Q: What does GGA-PBEsol give for TiRhCoAl (P4mm)?
A: The lattice constant a is 2.998 Å and the cell length c is 5.760 Å.